With PBEsol, we obtain for monoclinic C3Ge2Sn [Cm] a volumetric mass density of 6.292 g/cc, a nearest-neighbor distance averaged over all atoms of 2.002 Å, a lattice parameter a of 5.787 Å, a cell parameter along the b axis of 10.03 Å, a length of lattice vector c of 5.788 Å and a cell angle beta (conventional cell) of 109.4 degrees.
With MACE-MPA-0 (machine-learned potential), we obtain for hexagonal Al9Ni [P-6m2] a B_0 of 81 GPa.
Calculations on ScBN2 [Pna21] with LDA yield a theoretical direct band gap of 1.776 eV.
Calculations on B5AlN6 [P3m1] with PBEsol yield a V/N of 6.6 Å³ per atom.
Calculations on tetragonal N4NbTi3 [P4/mmm] (under uniaxial strain of +2.4% in the [110] direction) with PBE yield an electronic DOS in a window of about ±0.2 eV centered on the Fermi energy of 0.445 states/eV per atom and a tension-positive uniaxial stress of 11.75 GPa.
With PBE, we obtain for scheelite-type HfO4Si [I41/a] an E_f of -3.09 eV per atom. Experiment gives HfO4Si (hafnon (zircon structure), I41/amd) a formation enthalpy of -2050.6 kJ/mol (298 K, drop solution calorimetry).
With PBEsol, we obtain for orthorhombic GeO8Si2Sn [Cmm2] ((100) plane strained biaxially by -1.6%) a theoretical direct band gap of 2.722 eV.
With LDA, we obtain for La2O7Ti2 pyrochlore a theoretical band gap of 2.82 eV. Experiment gives La2O7Ti2 (P21) an optical gap of 4.0 eV.
With MACE-MPA-0 (machine-learned potential), we obtain for tetragonal O6PbSnZr2 [P4/mmm] (remark: without LO-TO splitting) a highest phonon wavenumber at q = 0 (without LO–TO splitting) of 736 cm⁻¹.
With PBEsol, we obtain for trigonal AlBi2Ga [P3m1] (under uniaxial strain of -3% in the [0001] direction) a theoretical band gap of 0.00 eV.
With PBEsol, we obtain for monoclinic AsGa6P5 [Cm] a hole effective mass (harmonic mean over directions) of 0.187 m_e.
With PBE, we obtain for wurtzite AlSb a B_0 of 49 GPa. In experiments on AlSb (zincblende, F-43m), the bulk modulus is 58 GPa.
Calculations on rhombohedral Co3Ta [R-3m] (under uniaxial strain of +1.5% in the [0001] direction) with PBE yield an average transverse strain of -0.345 %.
Calculations on monoclinic Al2As2BaSr [Pm] with PBEsol yield an E_f of -0.62 eV per atom.
With PBE, we obtain for hcp Cu [P63/mmc] (-2% biaxial strain in the (0001) plane) an electronic DOS in a window of about ±0.2 eV centered on the Fermi energy of 0.321 states/eV per atom, an average Fermi velocity of 10.15 10⁵ m/s, an E_strain of 10.46 meV per atom and a mean in-plane stress σ_∥ (positive = tensile) of -7.247 GPa.
Calculations on hexagonal GePdPt [P-62m] with LDA (remark: doubtful: it includes the strain energy of another functional's geometry) yield an E_f of -0.47 eV per atom.